DFT results

According to GGA-PBEsol, a vanadium interstitial in rutile germania (P4_2/mnm, #136) (at the global minimum of its migration energy profile) (remark: the supercell may bias an open shell's anisotropy; not checked against measurements) has a minimum principal component of the elastic dipole tensor, charge state +2, Fermi level at the valence band maximum (positive for expansion) of 16.5 eV, an intermediate principal double-force moment of the defect (elastic dipole, positive = expansive), charge +2, Fermi level at the top of the valence band of 19.7 eV and a largest principal value of the elastic dipole tensor in charge state +2 with the Fermi level at the VBM (positive for lattice expansion) of 37.5 eV.
At the optB88-vdW//rev-vdW-DF2 level, the reaction Ir(EtCp)(CO)2* → Ir(EtCp)(CO)* + CO* on Ir(111) precovered with 7.4 O per nm² (1.61 nm² surface supercell) (remark: the same calculation in rev-vdW-DF2 missed its lab check on clean surfaces' barriers; the saddle has no imaginary mode on a rigid slab) shows a transition-state energy relative to the adsorbed reactant of 0.45 eV and an apparent activation barrier, referenced to the gas-phase reactant of -1.46 eV.
According to r2SCAN+rVV10, layered hexagonal AlN co-doped with 8.33 cat% Zn and 8.33 cat% Hf, held flat (epitaxially strained to the (0001) plane of the wurtzite phase at 0% biaxial strain, single Al40Zn4Hf4N48 SQS) has an average volume per cation of 19.59 Å^3, a c-to-a ratio of 1.431 and an in-plane film stress, averaged over the two in-plane directions (tensile > 0) of -28.5 GPa.
According to ωB97X-D3(BJ), the TS of the protolysis Ir(OH)2F4(g) + H2O(g) → Ir(OH)3F3(g) + HF(g) (quartet path) has an imaginary frequency magnitude of 101 cm-1, a Hirshfeld partial charge summed over the first reactant's atoms of -0.08 e and a net spin population on the first reactant fragment of 2.95.
According to LAK on r2SCAN geometries, an O atom (bonded to 2 In and 2 Zn; to 1 In and 3 Zn without the defect; 1.57 Å from the defect) at an O vacancy (charge +2; the missing O was bonded to 2 In and 2 Zn; nearest metals Zn at 1.9 Å, In at 1.9 Å, Zn at 2.0 Å, In at 2.5 Å and Zn at 3.0 Å) in amorphous In-Zn-O with In:Zn = 1:2 (remark: such values missed their lab check; a learned potential made the glass) has a ¹⁷O quadrupole coupling constant (C_Q) of -2.37 MHz.
At the r2SCAN + transition-state theory with a kT/h prefactor level, an O vacancy (V_O) near the interface in La-doped HfO2 on SiO2 on Si(001) (1.0 Å into the amorphous HfO2 from interface 2, the first interface of SiO2 with HfO2, total charge +1, reaction: H in the O vacancy → the vacancy + H on a nearby anion) (remark: one path at one site in one model; not checked against measurements) shows a lg(kf/s⁻¹), ZPE-corrected, at 125 °C of -5.6, a lg(kf/s⁻¹), ZPE-corrected, at 400 °C of 2.2, a decadic logarithm of the ZPVE-corrected rate constant of the reverse reaction in s⁻¹ at 125 °C of 8.0 and a decadic logarithm of the ZPVE-corrected rate constant of the reverse reaction in s⁻¹ at 400 °C of 10.3.
At the RPBE//r2SCAN+rVV10 level, the etch reaction MgF2(s) + H2O(g) → MgF(OH)(g) + HF(g) of bulk solid MgF2 (P42/mnm) (remark: only r2SCAN+rVV10 has a lab check's verdict) shows a total reaction energy per atom removed of 3.74 eV.
According to ωB97X-D3(BJ), the transition structure for gas-phase ligand exchange, W(CH3)6 + SiH3N(CH3)2 → W(N(CH3)2)(CH3)5 + SiH3CH3 (singlet pathway) has an interatomic distance R(W-C) of the cleaving bond of 2.44 angstrom, a MBO(W–C) for the breaking bond of 0.50, an interatomic distance R(Si-N) of the cleaving bond of 1.91 angstrom, a MBO(Si–N) for the breaking bond of 0.68, a W-N distance (forming bond) of 2.24 angstrom and a Mayer bond order of the incipient W···N bond of 0.49.
According to r2SCAN+rVV10, a near-interface Ge dangling bond backed by three O, GeO2 on Ge(001) (3.7 Å into the amorphous GeO2 from interface 2, total charge 0, reaction: Ge-H + HCl → Ge-Cl + H2) (remark: one path at one site in one model; an end point may not be fully relaxed; the reactants have a lower arrangement; not checked against measurements) has an initial state (IS) energy with the noninteracting neutral passivated defect and HCl gas molecule as the reference of -0.43 eV.
At the HISS level, Si-site Ga near the a-SiO2/a-InGaZnO4 interface (a-SiO2 side, 1.8 Å from interface 2, site with 4 O nearest neighbors) (remark: one site in one model; a metastable level in HSE06; involves a charge at which the stack's own anions bond to each other; not converged with the cell's size; the same calculation in HSE06 missed its lab check) shows a (+1/0) charge transition level above the a-InGaZnO4 VBM of 1.45 eV.
According to r2SCAN on HSE06 geometries, Ti-site Ir (IrTi) in rutile titania (P4_2/mnm, #136) (charge +3, spin 1, about D2h symmetry, nucleus: O with 3 Ti at 1.93 to 2.01 Å, 3.5 Å from the atom with the most spin, mean of 4 alike) (remark: the ground state is unsure; the sign means little, as η is near 1) has a ¹⁷O quadrupole coupling constant of -1.17 MHz.
According to r²SCAN, a pair of substitutional tungsten (replacing ruthenium) and interstitial hydrogen atoms in Ru (ruthenium metal) (P6_3/mmc, #194) (separated by 3.57 Å, 2 host atoms adjacent to both, 6 Ru around H, 96-site supercell) has a closest H-Ru contact of 1.93 angstrom.
According to HSE06 on r2SCAN+rVV10 geometries, Mg-W co-doped Pbcn Hf0.5Zr0.5O2 (3.12 cat.% Mg, 3.12 cat.% W) (0 GPa, Hf15Zr15MgWO64 quasirandom supercell, single configuration) (remark: not checked against measurements) has a calculated energy band gap (counting any defect levels) of 4.43 eV.
According to r²SCAN, O-site N near the a-Al2O3/a-InGaZnO4 interface (a-Al2O3 side, 5.2 Å from interface 2, site with 3 Al nearest neighbors) (remark: one site in one model; a metastable level in HSE06; the glass itself may hold the carrier; includes a wider rearrangement of the stack; not converged with the cell's size; the same calculation in HSE06 missed its lab check) has a (+2/+1) charge transition level above the a-InGaZnO4 VBM of 1.22 eV and a (+1/0) charge transition level above the a-InGaZnO4 VBM of 1.12 eV.
According to rev-vdW-DF2, the surface reaction SiH4(ads) → SiH3(ads) + H(ads) on Cp-covered Mo(110) (2.3 Cp nm⁻²) (1.75 nm² surface supercell) (remark: this method missed its lab check on clean surfaces' barriers) has an Ea of the reverse step, with the products adsorbed apart as the reference of 0.45 eV and an apparent activation barrier, referenced to the gas-phase reactant of -2.49 eV.
According to HSE, an Ag interstitial (Ag_i) in wurtzite gallium(III) nitride (P6_3mc, #186) (charge +2, spin 1/2, about Cs symmetry, nucleus: Ga with 4 N at 1.85 to 2.11 Å, 1 Ag at 2.35 Å and 3 Ga at 2.58 to 2.67 Å, part of the defect, 3.54 Å from the atom with the most spin) (remark: the isotropic part lacks core polarization) has a ⁶⁹Ga isotropic hyperfine coupling of 13.9 MHz and an anisotropic part (A∥ − a_iso)/2 of the ⁶⁹Ga hyperfine interaction of 0.65 MHz.